MoTaW(110) [I4mm], 13.5 Å thick
functional: HISS+SOC
DOS within ~0.2 eV of EF: 0.448 states/eV per atom

BaGaPd2 [Pmmn]
functional: optPBE-vdW
DOS within ~0.2 eV of EF: 0.380 states/eV per atom

AlCoNiTa(110) [F-43m], 4.2 Å thick
functional: SOGGA
DOS within ~0.2 eV of EF: 1.169 states/eV per atom

InLa2Zn(110) [P4/mmm], 8.0 Å thick
functional: DFT (PBEsol)
DOS within ~0.2 eV of EF: 1.006 states/eV per atom

θ-CuGa2(001) [P4/mmm], 11.5 Å thick
functional: DFT (PBEsol)
DOS within ~0.2 eV of EF: 0.390 states/eV per atom

PtRhScZn(110) [F-43m], 4.4 Å thick
functional: DFT (r2SCAN)
DOS within ~0.2 eV of EF: 0.339 states/eV per atom

AuBi2Y, (101) slab, ~8 Å thick ({112} of the parent tetragonal lattice), outermost Bi replaced by Sb
functional: hybrid DFT (HSE06)
DOS within ~0.2 eV of EF: 0.367 states/eV per atom

WCr [Imma], (001) surface, 4.3 Å film
functional: DFT (r2SCAN)
DOS within ~0.2 eV of EF: 1.116 states/eV per atom

Au2PdTi(100) [Pmmn], 9.4 Å thick
functional: DFT (r2SCAN)
DOS within ~0.2 eV of EF: 0.736 states/eV per atom

N5ScZr4(110) [I4/m], 15.2 Å thick
functional: r²SCAN+SOC
DOS within ~0.2 eV of EF: 0.300 states/eV per atom

RhTi3Zn2(110) [P4mm], 8.8 Å thick
functional: BLYP
DOS within ~0.2 eV of EF: 1.044 states/eV per atom

Ge2MnSc2(100) [P4/mbm], 13.0 Å thick
functional: r²SCAN+rVV10
remark: not the ground state
DOS within ~0.2 eV of EF: 0.511 states/eV per atom
electron spin polarization in an energy window around EF: 1.40 %
largest local magnetic moment (spin contribution): 4.207 μB

Cu2FePt(110) [P4mm], 7.6 Å thick
functional: DFT-LDA
DOS within ~0.2 eV of EF: 0.728 states/eV per atom
electron spin polarization in an energy window around EF: -47.50 %
largest local magnetic moment (spin contribution): 3.019 μB

GaNb(001) [I41/amd], 14.8 Å thick
functional: DFT (r2SCAN)
DOS within ~0.2 eV of EF: 0.621 states/eV per atom

D019 Ir3W(10-11), 12.9 Å thick
functional: DFT-LDA
DOS within ~0.2 eV of EF: 0.807 states/eV per atom

LaPb [I41/amd]
functional: DFT (PBEsol)
DOS within ~0.2 eV of EF: 0.706 states/eV per atom
average Fermi velocity: 5.251 10⁵ m/s